Simulation summary

When the band of the Si-O stretch of OH bonded to Si (mixed with the bend of OH bonded to Si; motion of the slab's own bonds; 5 modes per cell) at the reacting site before the step O-H* + GaMe3 → O-GaMe2* + CH4 on SiO2(101) (α-cristobalite, 4.9 single silanols/nm²) (cell covering 1.6 square nanometres) is calculated with r2SCAN+rVV10 (remark: such values missed their lab check in r2SCAN+rVV10), the intensity-weighted band center in the harmonic approximation is 915 1/cm and the ν̃_harm with H replaced by ²H is 873 1/cm.
We ran PBEsol on the band of the antisymmetric Hf-O stretch of O bonded to three Hf (mixed with the skeletal bend at Hf bonded to Cl and four O; Hf-O stretch of O bonded to two Hf; the 2nd highest in wavenumber of 3 such; one mode per cell) at the reacting site after the step O-H* + (O)2HfCl2* → (O)3HfCl* + HCl (earlier: HfCl4 binds at O-H and loses Cl as HCl, then the grafted group loses Cl as HCl to another O-H; one surface proton had also moved) on (001) facet of monoclinic HfO2 hydroxylated to 7.6 bridging OH sites per nm² (cell covering 1.1 square nanometres) (remark: such values missed their lab check in r2SCAN+rVV10; the product may have lower forms; less sure, as it couples to atoms that were held) and found that its harmonic wavenumber is 658 1/cm.
We ran rev-vdW-DF2 on the band of the umbrella of CH3 bonded to C (one mode per cell) at the reacting site after the step N-H* + Ru(EtCp)(dmpd) → N-Ru(EtCp)* + Hdmpd (dmpd = 2,4-dimethylpentadienyl) on β-Si3N4(0001) with surface densities of 6.0 nm⁻² for NH2 and 6.0 nm⁻² for NH (cell covering 1.5 square nanometres) (remark: such values missed their lab check in r2SCAN+rVV10; the product may have lower forms) and found that its harmonic wavenumber is 1352 1/cm.
We ran r2SCAN+rVV10 on the band of the Hf-Cl stretch of Cl bonded to Hf (mixed with the motion of the slab's own bonds; 2 modes per cell) at the reacting site after the step O-H* + HfCl4 → O-HfCl3* + HCl on Si(111) with each topmost Si atom capped by a single OH group (cell covering 1.2 square nanometres) (remark: an idealized termination; the product may have lower forms; less sure, as it couples to atoms that were held) and found that its intensity-weighted band center in the harmonic approximation is 358 1/cm and its ν̃_harm with H replaced by ²H is 353 1/cm.
We ran PBEsol on the band of the antisymmetric W-F stretch of F bonded to W (one mode per cell) at the reacting site after the step WF6 → WF5* + F* on Ru(0001) with hcp-site O at one-quarter-monolayer coverage in a (2×2) arrangement (cell covering 1.0 square nanometres) (remark: such values missed their lab check in r2SCAN+rVV10; the product may have lower forms) and found that its harmonic wavenumber is 693 1/cm.
When the band of the Ga-O stretch of OH bonded to Ga (one mode per cell) at the reacting site before the step O-H* + O-SiMe2(NMe2)* → (O)2SiMe2* + HNMe2 (earlier: SiMe2(NMe2)2 binds at O-H and loses NMe2 as HNMe2) on a-InGaZnO4 with 6.9 surface OH sites per nm² (cell covering 1.2 square nanometres) is calculated with PBEsol (remark: such values missed their lab check in r2SCAN+rVV10; one small patch, and a learned potential made the glass), the harmonic wavenumber is 594 1/cm.